Calculated properties

crystal, space group, system, method, result
(110) Mg5HfAg4 surface, P4/mmm, 8.9 Å film, DFT-HSE06, theoretical band gap 0.00 eV
BaAg2SiS2Te2, C2, -, DFT-r2SCAN, electron effective mass 0.49 electron masses